Calculated properties

formula; case; theory; remark; result
wurtzite Al0.83Sc0.17N doped with 16.7% Ga on the cation sites; stress-free, one quasi-random Al32Sc8Ga8N48 cell; r2SCAN+rVV10; -; "effective coordination number (ECN) of Al 4.0; mean bond length of aluminum atoms 1.898 Å; effective coordination number (ECN) of Ga 4.0; mean bond length of gallium atoms 1.953 Å; effective coordination number (ECN) of Sc 4.0; mean bond length of scandium atoms 2.065 Å"
Al-substituted anatase TiO2 with 2 Al on the Ti sublattice and 1 vacancy on the O sublattice per 24 f.u.; lowest arrangement found, stress-free, space group P2/m; r2SCAN+rVV10; not checked against measurements; "ECN of Al 4.9; maximum displacement of aluminum atoms from their ideal sites 0.34 Å; maximum displacement of oxygen atoms from their ideal sites 1.22 Å"
t-HfO2:Al (P42/nmc) with 12.5% Al on the cation sublattice and 3.12% charge-compensating V_O on the O sublattice; stress-free, one quasi-random Hf28Al4O62 cell; r2SCAN+rVV10; the tetragonal cell is distorted, and is tetragonal only on average; "effective coordination number (ECN) of Al 4.4; mean bond length of aluminum atoms 1.823 Å; effective coordination number (ECN) of Hf 6.5; mean bond length of hafnium atoms 2.124 Å; effective coordination number (ECN) of O 3.1; mean bond length of oxygen atoms 2.076 Å"
polar orthorhombic (Pca21) ZrO2 with Al on 12.5% of the cation sites and F on 6.25% of the anion sites; stress-free, one quasi-random Zr28Al4O60F4 cell; r2SCAN+rVV10; "the polar phase is strongly distorted; a more distorted form of the stress-free polar phase is lower"; "effective coordination number (ECN) of Al 5.6; mean bond length of aluminum atoms 1.910 Å; effective coordination number (ECN) of Zr 6.1; mean bond length of zirconium atoms 2.120 Å; effective coordination number (ECN) of O 3.1; mean bond length of oxygen atoms 2.087 Å"
wurtzite AlN alloyed with Mg at 8.33% of the metal sites and O at 8.33% of the non-metal sites; stress-free, one quasi-random Al44Mg4N44O4 cell; r2SCAN+rVV10; -; "effective coordination number (ECN) of Al 4.0; mean bond length of aluminum atoms 1.885 Å; effective coordination number (ECN) of Mg 4.0; mean bond length of magnesium atoms 2.023 Å; effective coordination number (ECN) of N 4.0; mean bond length of nitrogen atoms 1.889 Å"
Al-doped m-ZrO2 (space group P21/c), 6.25 cat.% Al, with 1.56% compensating and 1.56% uncompensated vacancies on the O sites; stress-free, one quasi-random Zr30Al2O62 cell; r2SCAN+rVV10; -; "effective coordination number (ECN) of Al 5.2; mean bond length of aluminum atoms 1.916 Å; effective coordination number (ECN) of Zr 6.4; mean bond length of zirconium atoms 2.133 Å; effective coordination number (ECN) of O 3.3; mean bond length of oxygen atoms 2.117 Å"
lithium- and tantalum-codoped wurtzite AlN, with 16.7% and 16.7% of cation sites occupied, respectively; stress-free, one quasi-random Al32Li8Ta8N48 cell; r2SCAN+rVV10; -; "effective coordination number (ECN) of Al 3.9; mean bond length of aluminum atoms 1.888 Å; effective coordination number (ECN) of Li 3.8; mean bond length of lithium atoms 2.028 Å; effective coordination number (ECN) of Ta 4.0; mean bond length of tantalum atoms 1.967 Å"
wurtzite Al0.75Sc0.25N doped with 8.33% Y on the cation sites; stress-free, one quasi-random Al32Sc12Y4N48 cell; r2SCAN+rVV10; -; "effective coordination number (ECN) of Al 4.0; mean bond length of aluminum atoms 1.910 Å; effective coordination number (ECN) of Y 4.1; mean bond length of yttrium atoms 2.205 Å; effective coordination number (ECN) of Sc 4.0; mean bond length of scandium atoms 2.085 Å"
layered hexagonal Al0.83Sc0.17N doped with 12.5 cat% Lu, held flat; stress-free, one quasi-random Al34Sc8Lu6N48 cell; r2SCAN+rVV10; -; "effective coordination number (ECN) of Al 4.5; mean bond length of aluminum atoms 1.974 Å; effective coordination number (ECN) of Lu 4.9; mean bond length of lutetium atoms 2.179 Å; effective coordination number (ECN) of Sc 4.8; mean bond length of scandium atoms 2.111 Å"
zinc- and zirconium-codoped wurtzite Al0.75Sc0.25N, with 2.08% and 2.08% of cation sites occupied, respectively; stress-free, one quasi-random Al34Sc12ZrZnN48 cell; r2SCAN+rVV10; -; "effective coordination number (ECN) of Al 4.0; mean bond length of aluminum atoms 1.901 Å; effective coordination number (ECN) of Sc 4.0; mean bond length of scandium atoms 2.076 Å; effective coordination number (ECN) of Zn 4.0; mean bond length of zinc atoms 2.035 Å"
Sc-doped rocksalt AlN with 25% of the cation sites substituted; stress-free, one quasi-random Al36Sc12N48 cell; r2SCAN+rVV10; -; "effective coordination number (ECN) of Al 5.9; mean bond length of aluminum atoms 2.055 Å; effective coordination number (ECN) of Sc 5.9; mean bond length of scandium atoms 2.152 Å; effective coordination number (ECN) of N 5.8; mean bond length of nitrogen atoms 2.075 Å"
layered hexagonal AlN doped with 16.7 cat% Gd, held flat; clamped to the wurtzite phase's (0001) plane at +2% biaxial strain, one quasi-random Al40Gd8N48 cell; r2SCAN+rVV10; -; "effective coordination number (ECN) of Al 3.6; mean bond length of aluminum atoms 1.880 Å; effective coordination number (ECN) of Gd 4.6; mean bond length of gadolinium atoms 2.220 Å; effective coordination number (ECN) of N 3.3; mean bond length of nitrogen atoms 1.895 Å"
(Be, O)-codoped Al0.67Sc0.33N in the layered hexagonal structure (buckling fixed at zero, 8.33% cation and 8.33% anion substitution, respectively); stress-free, one quasi-random Al28Sc16Be4N44O4 cell; r2SCAN+rVV10; -; "effective coordination number (ECN) of Al 4.4; mean bond length of aluminum atoms 1.957 Å; effective coordination number (ECN) of Sc 4.8; mean bond length of scandium atoms 2.097 Å; effective coordination number (ECN) of Be 3.2; mean bond length of beryllium atoms 1.794 Å"
wurtzite AlN with Mg on 16.7% of the cation sites and Zr on 16.7% of the cation sites; (0001) film at -2% biaxial strain, one quasi-random Al32Mg8Zr8N48 cell; r2SCAN+rVV10; -; "effective coordination number (ECN) of Al 3.9; mean bond length of aluminum atoms 1.888 Å; effective coordination number (ECN) of Mg 3.9; mean bond length of magnesium atoms 2.043 Å; effective coordination number (ECN) of Zr 3.9; mean bond length of zirconium atoms 2.048 Å"
layered hexagonal (held flat) Al0.67Sc0.33N with Ga on 16.7% of the cation sites; clamped to the wurtzite phase's (0001) plane at -2% biaxial strain, one quasi-random Al24Sc16Ga8N48 cell; r2SCAN+rVV10; -; "effective coordination number (ECN) of Al 3.2; mean bond length of aluminum atoms 1.802 Å; effective coordination number (ECN) of Sc 4.0; mean bond length of scandium atoms 2.010 Å; effective coordination number (ECN) of Ga 3.1; mean bond length of gallium atoms 1.828 Å"
layered hexagonal AlN (constrained planar) with 8.33% of the cations replaced by In in complete columns along the c axis; stress-free, Al44In4N48 cell; r2SCAN+rVV10; -; "effective coordination number (ECN) of Al 4.5; mean bond length of aluminum atoms 1.950 Å; effective coordination number (ECN) of In 5.0; mean bond length of indium atoms 2.123 Å; effective coordination number (ECN) of N 4.5; mean bond length of nitrogen atoms 1.960 Å"
layered hexagonal AlN doped with 16.7 cat% Y, held flat; clamped to the wurtzite phase's (0001) plane at -3% biaxial strain, one quasi-random Al40Y8N48 cell; r2SCAN+rVV10; -; "effective coordination number (ECN) of Al 3.4; mean bond length of aluminum atoms 1.833 Å; effective coordination number (ECN) of Y 3.9; mean bond length of yttrium atoms 2.203 Å; effective coordination number (ECN) of N 3.1; mean bond length of nitrogen atoms 1.845 Å"
Y-doped rocksalt Al0.67Sc0.33N with 8.33% of the cation sites substituted; stress-free, one quasi-random Al28Sc16Y4N48 cell; r2SCAN+rVV10; -; "effective coordination number (ECN) of Al 5.7; mean bond length of aluminum atoms 2.086 Å; effective coordination number (ECN) of Sc 5.8; mean bond length of scandium atoms 2.183 Å; effective coordination number (ECN) of Y 5.9; mean bond length of yttrium atoms 2.266 Å"
wurtzite AlN with In on 33.3% of the cation sites; (0001) film at -2% biaxial strain, one quasi-random Al32In16N48 cell; r2SCAN+rVV10; -; "effective coordination number (ECN) of Al 4.0; mean bond length of aluminum atoms 1.890 Å; effective coordination number (ECN) of In 4.0; mean bond length of indium atoms 2.109 Å; effective coordination number (ECN) of N 3.7; mean bond length of nitrogen atoms 1.932 Å"
zincblende AlN with 16.7% Sb cation substitution; stress-free, one quasi-random Al40Sb8N48 cell; r2SCAN+rVV10; -; "effective coordination number (ECN) of Al 4.0; mean bond length of aluminum atoms 1.904 Å; effective coordination number (ECN) of Sb 3.6; mean bond length of antimony atoms 2.183 Å; effective coordination number (ECN) of N 3.6; mean bond length of nitrogen atoms 1.917 Å"
zinc- and silicon-codoped wurtzite AlN, with 16.7% and 16.7% of cation sites occupied, respectively; (0001) film at -3% biaxial strain, one quasi-random Al32Zn8Si8N48 cell; r2SCAN+rVV10; -; "effective coordination number (ECN) of Al 3.9; mean bond length of aluminum atoms 1.854 Å; effective coordination number (ECN) of Zn 3.9; mean bond length of zinc atoms 1.975 Å; effective coordination number (ECN) of Si 3.9; mean bond length of silicon atoms 1.747 Å"
calcium- and hafnium-codoped wurtzite AlN, with 8.33% and 8.33% of cation sites occupied, respectively; (0001) film at +1% biaxial strain, one quasi-random Al40Ca4Hf4N48 cell; r2SCAN+rVV10; -; "effective coordination number (ECN) of Al 3.9; mean bond length of aluminum atoms 1.909 Å; effective coordination number (ECN) of Ca 4.0; mean bond length of calcium atoms 2.261 Å; effective coordination number (ECN) of Hf 4.1; mean bond length of hafnium atoms 2.059 Å"
Al,Si-codoped m-ZrO2 (P21/c), 12.5% Al and 6.25% Si per cation site, compensating V_O on 3.12% of O sites; stress-free, one quasi-random Zr26Al4Si2O62 cell; r2SCAN+rVV10; -; "effective coordination number (ECN) of Al 5.0; mean bond length of aluminum atoms 1.883 Å; effective coordination number (ECN) of Zr 6.3; mean bond length of zirconium atoms 2.119 Å; effective coordination number (ECN) of Si 4.6; mean bond length of silicon atoms 1.738 Å"
zb-AlN:Ca,Ti with Ca on 12.5% and Ti on 12.5% of cation sites; stress-free, one quasi-random Al36Ca6Ti6N48 cell; r2SCAN+rVV10; -; "effective coordination number (ECN) of Al 3.9; mean bond length of aluminum atoms 1.905 Å; effective coordination number (ECN) of Ti 3.9; mean bond length of titanium atoms 1.920 Å; effective coordination number (ECN) of Ca 4.0; mean bond length of calcium atoms 2.246 Å"